First-principles data

beta-tritin tetranitride(0001) (P63/m, hexagonal) (8.6 Å thin film) was studied in PBEsol, where its electron affinity equals 5.74 eV.
t-zirconium(IV) oxide(100) (3.6 Å thin film) was studied in HSE06@PBE, where its electron affinity equals 1.89 eV. Experiment gives ZrO2 (phase not stated) an electron affinity of 2.4 eV.
A sheet of orthorhombic PdS2 (Pbca) (1 layer) was studied in optB88-vdW, where its electron affinity equals 4.64 eV.
Within r2SCAN, wurtzite aluminum monophosphide(10-10) (10.0 Å thin film) is found to have an electron affinity of 3.74 eV.